Calculations on Cl⁺ elimination from TaCl5(CO)⁺ in vacuum to yield TaCl4(CO) with ωB97M-V//ωB97X-D3(BJ) (remark: not checked against measurements) yield a D(0 K) of 6.33 eV.

Calculations on the gas-phase dissociation BCl3(NMe3)⁺ (in loosely held pieces) → BCl3 + NMe3⁺ with ωB97M-V//ωB97X-D3(BJ) (remark: not checked against measurements) yield a D(0 K) of 0.25 eV.

Calculations on the gas-phase dissociation NEtMe⁺ (rearranged) → CH3CH2NCH2 + H⁺ (parent molecule: ethylmethylaminyl radical) with ωB97M-V//ωB97X-D3(BJ) (remark: not checked against measurements) yield a D(0 K) of 9.73 eV.

With ωB97M-V//ωB97X-D3(BJ), we obtain for the gas-phase reaction C2F3Cl⁻ → C2F3 + Cl⁻ (parent molecule: chlorotrifluoroethylene) (remark: not checked against measurements) a D(0 K) of 0.84 eV.

With ωB97M-V//ωB97X-D3(BJ), we obtain for the gas-phase reaction ReCl5⁻ → ReCl4 + Cl⁻ (remark: not checked against measurements) a D(0 K) of 3.02 eV.

Calculations on the gas-phase dissociation Si(SiMe3)F3⁺ → SiF3 + SiMe3⁺ with ωB97M-V//ωB97X-D3(BJ) (remark: not checked against measurements) yield a D(0 K) of 0.43 eV.

Calculations on the gas-phase dissociation CH2CHO⁻ → CH2=C=O⁻ + H (parent molecule: vinoxy radical) with ωB97M-V//ωB97X-D3(BJ) (remark: not checked against measurements) yield a D(0 K) of 3.61 eV.

Calculations on the breakup of the free diatomic anion CF⁻ into C⁻ and a neutral fluorine atom with ωB97M-V//ωB97X-D3(BJ) (remark: not checked against measurements) yield a D(0 K) of 4.87 eV.

With ωB97M-V//ωB97X-D3(BJ), we obtain for the gas-phase dissociation SnMe(OMe)3⁺ → Sn(OMe)3 + CH3⁺ (remark: not checked against measurements) a D(0 K) of 3.67 eV.

With ωB97M-V//ωB97X-D3(BJ), we obtain for Cl atom loss from gas-phase SiHCl2I⁻ to give SiHClI⁻ (remark: not checked against measurements) a D(0 K) of 2.91 eV.

Calculations on the gas-phase dissociation SiH2(NMe3)⁺ → SiH2⁺ + NMe3 with ωB97M-V//ωB97X-D3(BJ) (remark: not checked against measurements) yield a D(0 K) of 3.76 eV.

With ωB97M-V//ωB97X-D3(BJ), we obtain for the reaction AlH(OH)⁺(g) → AlH(g) + OH⁺(g) (remark: not checked against measurements) a D(0 K) of 9.90 eV.

With ωB97M-V//ωB97X-D3(BJ), we obtain for Cl atom loss from gas-phase NbFCl⁻ to give NbF⁻ (remark: not checked against measurements; a ground state's spin is unsure) a D(0 K) of 5.43 eV.

Calculations on the dissociation of gaseous TiCl(OH)2⁻ into TiCl(OH)⁻ and OH with ωB97M-V//ωB97X-D3(BJ) (remark: not checked against measurements; a ground state's spin is unsure) yield a D(0 K) of 4.74 eV.

Calculations on the gas-phase dissociation Ru(CO)2(CNMe)⁺ → Ru(CO)(CNMe) + CO⁺ (CNMe: methyl isocyanide) with ωB97M-V//ωB97X-D3(BJ) (remark: not checked against measurements; unsure, as CCSD(T) disagrees; a ground state's spin is unsure) yield a D(0 K) of 9.76 eV.

Calculations on the gas-phase dissociation CuCl(py)⁻ → CuCl⁻ + pyridine (py: pyridine) with ωB97M-V//ωB97X-D3(BJ) (remark: not checked against measurements) yield a D(0 K) of 1.39 eV.

Calculations on the gas-phase dissociation BH2(vinyl)⁺ → BH(vinyl)⁺ + H with ωB97M-V//ωB97X-D3(BJ) (remark: not checked against measurements) yield a D(0 K) of 1.42 eV.

With ωB97M-V//ωB97X-D3(BJ), we obtain for the gas-phase dissociation SnCl2⁺ → SnCl⁺ + Cl (remark: not checked against measurements) a D(0 K) of 1.13 eV.

With ωB97M-V//ωB97X-D3(BJ), we obtain for the CF3⁺ + NF2 dissociation channel of isolated CF3NF2⁺ (parent molecule: pentafluoromethylamine) (remark: not checked against measurements) a D(0 K) of 0.41 eV.

With ωB97M-V//ωB97X-D3(BJ), we obtain for the gas-phase dissociation Mo(NtBu)Cl2⁻ → Mo(NtBu)Cl + Cl⁻ (remark: not checked against measurements; a ground state's spin is unsure) a D(0 K) of 2.24 eV.

Calculations on the gas-phase dissociation Zr(SiH3)4⁺ (rearranged) → Zr(SiH3)3⁺ (rearranged) + SiH3 with ωB97M-V//ωB97X-D3(BJ) (remark: not checked against measurements) yield a D(0 K) of 1.71 eV.

With ωB97M-V//ωB97X-D3(BJ), we obtain for the gas-phase dissociation AlMe(NH2)⁺ → Al(NH2) + CH3⁺ (remark: not checked against measurements) a D(0 K) of 5.03 eV.

Calculations on the gas-phase dissociation SiBr(NMe2)2⁺ → SiBr(NMe2) + NMe2⁺ with ωB97M-V//ωB97X-D3(BJ) (remark: not checked against measurements; a ground state's spin is unsure; the ion is taken intact, though it has a lower isomer) yield a D(0 K) of 4.96 eV.

With ωB97M-V//ωB97X-D3(BJ), we obtain for Cl⁺ elimination from TiCl3I⁺ in vacuum to yield TiCl2I (remark: not checked against measurements) a D(0 K) of 6.92 eV.